compound, system, functional, remark, ¹¹⁵In quadrupolar coupling constant C_Q [MHz]
non-crystalline InGaZnO4 formed by cooling at 270 kelvin per picosecond, "In atom (bonded to 6 O at 2.08 to 2.53 Å), defect-free, melt-quenched sample 2", HSE06 on r2SCAN geometries, "such values missed their lab check, which had only other elements; a learned potential made the glass", -241